| Compound | Case | Theory | Remark | Result |
|---|---|---|---|---|
| cyclo[C(CCHO)CCHCHCH]* + * → cyclo[C(CCO)CCHCHCH]* + H* over Rh(211) | - | r²SCAN+rVV10//rev-vdW-DF2 | the same calculation in rev-vdW-DF2 missed its lab check; the slab's lower magnetic state isn't used | activation barrier from the adsorbed reactant 0.71 eV |
| CH3C(CH3)NH(a) → CH3C(CH3)N(a) + H(a) on TiN(100)-N/Ti | - | RPBE//rev-vdW-DF2 | - | activation barrier from the adsorbed reactant 1.05 eV; energy of the transition state relative to the gas-phase reactant 0.78 eV |
| cyclo[C(CCH2)CCHCHCH]_ads → cyclo[C(CCH)CCHCHCH]_ads + H_ads at the Al/Ni-terminated NiAl(110) surface | - | r²SCAN+rVV10//rev-vdW-DF2 | the same calculation in rev-vdW-DF2 missed its lab check | activation barrier from the adsorbed reactant 1.03 eV |
| splitting of SiCl2N(CH3)2* into N(CH3)2* + SiCl2* on the mixed cobalt/silicon-terminated CoSi(100) surface | - | optB88-vdW//rev-vdW-DF2 | the same calculation in rev-vdW-DF2 missed its lab check | activation barrier from the adsorbed reactant 0.83 eV |
| the reaction Ru(PhEt)(chd)* → Ru(cyclo[CH2CHCHCHCHCH])(PhEt)* + H* on Ru(0001) precovered with 7.5 O per nm² | 1.59 nm² cell, PhEt: ethylbenzene, chd: 1,3-cyclohexadiene | r²SCAN+rVV10//rev-vdW-DF2 | the same calculation in rev-vdW-DF2 missed its lab check on clean surfaces' barriers | activation barrier from the adsorbed reactant 0.57 eV; energy of the transition state less that on the clean surface, both relative to the gas -0.31 eV |
| CH2C(CH2)NCH* dissociation to CH2C(CH2)N* + CH* on CoSi2(111)-Si | - | rev-vdW-DF2 | this method missed its lab check | activation barrier from the adsorbed reactant 0.86 eV |
| splitting of SiI2N(CH3)2* into N(CH3)2* and SiI2* on the tetragonal MoSi2(112) surface with silicon as the outermost layer | - | rev-vdW-DF2 | this method missed its lab check | activation barrier from the adsorbed reactant 0.24 eV |
| reaction Ir(EtCp)(chd)* → Ir(chd)* + (EtCp)* on Ir(111) precovered with 1.2 (EtCp) per nm² | 1.61 nm² cell, chd: 1,3-cyclohexadiene | optB88-vdW//rev-vdW-DF2 | the same calculation in rev-vdW-DF2 missed its lab check on clean surfaces' barriers; DFT didn't follow the whole path; the saddle is mainly another motion than the bond's breaking | activation barrier from the adsorbed reactant 0.81 eV |
| *SiCl3F → *SiCl2F + *Cl on C54-TiSi2(111) (Si-terminated) | - | rev-vdW-DF2 | this method missed its lab check | activation barrier from the adsorbed reactant 0.70 eV; energy of the transition state relative to the gas-phase reactant 0.33 eV |
| AlHBr2* → AlHBr* + Br* on the Al-terminated Al3Ta(110) surface | - | optB88-vdW//rev-vdW-DF2 | the same calculation in rev-vdW-DF2 missed its lab check | activation barrier from the adsorbed reactant 0.62 eV; energy of the transition state relative to the gas-phase reactant -1.67 eV |
| elementary step CH3CHCH2N(CH3)CH3* + * → CH3CHCHN(CH3)CH3* + H* on θ-CuAl2(001) with Al termination | - | rev-vdW-DF2 | this method missed its lab check | activation barrier from the adsorbed reactant 1.36 eV |
| reaction Ta((CH3)3CN)(N(CH3)2)(NH)* → Ta((CH3)3CN)(NH)* + N(CH3)2* on N-terminated ε-TaN(10-11) | - | optB88-vdW//rev-vdW-DF2 | the same calculation in rev-vdW-DF2 missed its lab check; the saddle has no imaginary mode on a rigid slab; the barrier may be too low, as DFT didn't follow the whole path | activation barrier from the adsorbed reactant 1.07 eV |
| scission of surface-bound CH2C(CH)O into surface-bound CHCO and CH2 on Cu(111) | - | RPBE//rev-vdW-DF2 | - | activation barrier from the adsorbed reactant 0.72 eV |
| Ir(CH2CHCH2)3(a) → Ir(CH2CHCH2)2(CH2CHCH)(a) + H(a) on IrAl(110)-Al/Ir | - | rev-vdW-DF2 | this method missed its lab check; the barrier may be too low, as DFT didn't follow the whole path | activation barrier from the adsorbed reactant 0.29 eV; energy of the transition state relative to the gas-phase reactant -0.44 eV |
| scission of surface-bound SiBr2(CH3)2 into surface-bound SiBr2CH3 and CH3 on Mo(110) | - | RPBE//rev-vdW-DF2 | the path may rise further; only an estimate, as no saddle converged; further bonds break past the saddle; the reactant is unbound in this method, so this means little; the top lies below the separated reactants or products | activation barrier from the adsorbed reactant 0.26 eV |
| splitting of SiH3CH3* into CH3* + SiH3* on the mixed nickel/silicon-terminated NiSi(111) surface | - | optB88-vdW//rev-vdW-DF2 | the same calculation in rev-vdW-DF2 missed its lab check | activation barrier from the adsorbed reactant 1.41 eV; energy of the transition state relative to the gas-phase reactant 0.99 eV |